Within r2SCAN+rVV10//rev-vdW-DF2, the reaction Ni(CH2CHCH2)2(g) + 3 SiH3Cl(g) → NiSi2(s) + SiCl3CH2CHCH2(g) + CH3CHCH2(g) + 4 H2(g) (remark: this method missed its lab check, putting depositions too far uphill) is found to have an electronic reaction energy of -3.30 eV, a reaction free energy with each gas at 1 bar (200 °C) of -4.26 eV, a reaction free energy with each gas at 1 bar (300 °C) of -4.45 eV and a reaction free energy with each gas at 1 bar (400 °C) of -4.65 eV. Within RPBE//rev-vdW-DF2, the reaction Cu(hfac)(vtms)(g) + 2 Al(CH3CH(CH2)CH3)3(g) → CuAl2(s) + vtms(g) + 3/5 CF2CCHCCF(g) + 11/10 CH3CH(CH3)CH3(g) + 49/10 CH3C(CH2)CH3(g) + 2 CO(g) + 21/5 HF(g) (hfac: hexafluoroacetylacetonate, vtms: vinyltrimethylsilane, SiC5H12) (remark: this method missed its lab check, putting depositions too far uphill) is found to have an electronic reaction energy of 2.79 eV, a reaction free energy with each gas at 1 bar (200 °C) of -6.15 eV, a reaction free energy with each gas at 1 bar (300 °C) of -7.87 eV and a reaction free energy with each gas at 1 bar (400 °C) of -9.58 eV. Within rev-vdW-DF2, the reaction 8 HfN(s) + Hf(N(CH3)2)4(g) → 3 Hf3N4(s) + 2 C(s) + 6 CH4(g) (remark: this method missed its lab check, putting depositions too far uphill) is found to have an electronic reaction energy of -6.84 eV, a reaction free energy with each gas at 1 bar (200 °C) of -9.88 eV, a reaction free energy with each gas at 1 bar (300 °C) of -10.42 eV and a reaction free energy with each gas at 1 bar (400 °C) of -10.93 eV. Within rev-vdW-DF2, the reaction Cu(hfac)(cod)(g) + 3/8 Si2H6(g) → Cu(s) + 3/4 SiH3OC(CF3)(CHC(CF3)(O))(g) + 5/8 cyclo[CH2CHCHCH2CHCHCHCH](g) + 3/8 cyclo[CHCHCHCHCHCHCHCH](g) + 3/8 C2H4(g) + 1/2 CO(g) + 3/2 HF(g) (cod: 1,5-cyclooctadiene, hfac: hexafluoroacetylacetonate) (remark: this method missed its lab check, putting depositions too far uphill) is found to have an electronic reaction energy of 1.28 eV, a reaction free energy with each gas at 1 bar (200 °C) of -1.08 eV, a reaction free energy with each gas at 1 bar (300 °C) of -1.53 eV and a reaction free energy with each gas at 1 bar (400 °C) of -1.98 eV. the reaction Ti(CH3)Cl3(g) → 1/4 TiC(s) + 3/4 TiCl4(g) + 3/4 CH4(g) was studied in optB88-vdW//rev-vdW-DF2 (remark: this method missed its lab check, putting depositions too far uphill), where its electronic reaction energy equals -0.85 eV, its reaction free energy with each gas at 1 bar (200 °C) equals -0.99 eV, its reaction free energy with each gas at 1 bar (300 °C) equals -1.02 eV and its reaction free energy with each gas at 1 bar (400 °C) equals -1.05 eV. the reaction 2 Ni(PF3)4(g) + 3 Al(CH3)3(g) → Ni2Al3(s) + 8 PF3(g) + 9/2 C2H6(g) was studied in rev-vdW-DF2 (remark: this method missed its lab check, putting depositions too far uphill), where its electronic reaction energy equals -2.12 eV, its reaction free energy with each gas at 1 bar (200 °C) equals -6.68 eV, its reaction free energy with each gas at 1 bar (300 °C) equals -7.60 eV and its reaction free energy with each gas at 1 bar (400 °C) equals -8.47 eV. the reaction Ti(CH3)Cl3(g) + 7/2 [AlH(CH3)2]2(g) → TiAl(s) + 3 Al(CH3)3(g) + 3 Al(CH3)2Cl(g) + 7/2 H2(g) was studied in rev-vdW-DF2 (remark: this method missed its lab check, putting depositions too far uphill), where its electronic reaction energy equals 1.44 eV, its reaction free energy with each gas at 1 bar (200 °C) equals -2.25 eV, its reaction free energy with each gas at 1 bar (300 °C) equals -2.96 eV and its reaction free energy with each gas at 1 bar (400 °C) equals -3.67 eV. the reaction Mo((CH3)3CN)2(N(CH3)2)2(g) + 12 HCOOH(g) → Mo(s) + 2 CH3C(CH2)CH3(g) + 8 CO2(g) + 8 CO(g) + 13 H2(g) + 4 NH3(g) was studied in r2SCAN+rVV10//rev-vdW-DF2 (remark: this method missed its lab check, putting depositions too far uphill), where its electronic reaction energy equals 11.52 eV, its reaction free energy with each gas at 1 bar (200 °C) equals -5.48 eV, its reaction free energy with each gas at 1 bar (300 °C) equals -8.36 eV and its reaction free energy with each gas at 1 bar (400 °C) equals -11.27 eV. the reaction Rh(C2H4)2(acac)(g) + 43/6 O3(g) → Rh(s) + 7 CO2(g) + 2 CO(g) + 15/2 H2O(g) (acac: acetylacetonate) was studied in RPBE//rev-vdW-DF2 (remark: this method missed its lab check, putting depositions too far uphill), where its electronic reaction energy equals -53.07 eV, its reaction free energy with each gas at 1 bar (200 °C) equals -58.60 eV, its reaction free energy with each gas at 1 bar (300 °C) equals -59.78 eV and its reaction free energy with each gas at 1 bar (400 °C) equals -60.94 eV. the reaction 1/2 [CoCl2]2(g) + 5/4 Si2H6(g) → CoSi2(s) + 1/2 SiCl4(g) + 15/4 H2(g) was studied in rev-vdW-DF2 (remark: this method missed its lab check, putting depositions too far uphill), where its electronic reaction energy equals -4.23 eV, its reaction free energy with each gas at 1 bar (200 °C) equals -5.24 eV, its reaction free energy with each gas at 1 bar (300 °C) equals -5.42 eV and its reaction free energy with each gas at 1 bar (400 °C) equals -5.61 eV. the reaction WBr5(g) + 5/4 CH3OH(g) → W(s) + 5/4 CO(g) + 5 HBr(g) was studied in r2SCAN+rVV10//rev-vdW-DF2 (remark: this method missed its lab check, putting depositions too far uphill), where its electronic reaction energy equals 3.23 eV, its reaction free energy with each gas at 1 bar (200 °C) equals 0.09 eV, its reaction free energy with each gas at 1 bar (300 °C) equals -0.44 eV and its reaction free energy with each gas at 1 bar (400 °C) equals -0.96 eV. the reaction 1/2 Al(CH3)3(g) + NiCl2(g) → Ni(s) + 1/2 Al(CH3)Cl2(g) + CH3Cl(g) was studied in r2SCAN+rVV10//rev-vdW-DF2 (remark: this method missed its lab check, putting depositions too far uphill), where its electronic reaction energy equals -2.00 eV, its reaction free energy with each gas at 1 bar (200 °C) equals -1.74 eV, its reaction free energy with each gas at 1 bar (300 °C) equals -1.69 eV and its reaction free energy with each gas at 1 bar (400 °C) equals -1.64 eV. Within RPBE//rev-vdW-DF2, the reaction Pt(acac)2(g) + 3/4 CH3CH2OH(g) → Pt(s) + 7/4 Hacac(g) + 3/4 CH3CHO(g) + 3/8 C2H4(g) + 1/2 CO(g) (Hacac: acetylacetone (enol), acac: acetylacetonate) (remark: this method missed its lab check, putting depositions too far uphill) is found to have an electronic reaction energy of -0.21 eV, a reaction free energy with each gas at 1 bar (200 °C) of -1.79 eV, a reaction free energy with each gas at 1 bar (300 °C) of -2.07 eV and a reaction free energy with each gas at 1 bar (400 °C) of -2.35 eV. Within rev-vdW-DF2, the reaction Ru(tmm)(CO)3(g) + 4 O3(g) → Ru(s) + 5 CO2(g) + 2 CO(g) + 3 H2O(g) (tmm: trimethylenemethane) (remark: this method missed its lab check, putting depositions too far uphill) is found to have an electronic reaction energy of -29.21 eV, a reaction free energy with each gas at 1 bar (200 °C) of -32.39 eV, a reaction free energy with each gas at 1 bar (300 °C) of -33.07 eV and a reaction free energy with each gas at 1 bar (400 °C) of -33.74 eV. the reaction TiCpCl3(g) + 3 SiH4(g) → TiSi2(s) + CpH(g) + SiCl2(g) + 5 H2(g) + HCl(g) was studied in optB88-vdW//rev-vdW-DF2 (remark: this method missed its lab check, putting depositions too far uphill), where its electronic reaction energy equals 3.13 eV, its reaction free energy with each gas at 1 bar (200 °C) equals 0.68 eV, its reaction free energy with each gas at 1 bar (300 °C) equals 0.21 eV and its reaction free energy with each gas at 1 bar (400 °C) equals -0.27 eV. Within RPBE//rev-vdW-DF2, the reaction HfCpCl3(g) + SiHCl3(g) + 5 H2(g) → HfSi(s) + 5/2 C2H4(g) + 6 HCl(g) (remark: this method missed its lab check, putting depositions too far uphill) is found to have an electronic reaction energy of 5.38 eV, a reaction free energy with each gas at 1 bar (200 °C) of 4.33 eV, a reaction free energy with each gas at 1 bar (300 °C) of 4.05 eV and a reaction free energy with each gas at 1 bar (400 °C) of 3.78 eV.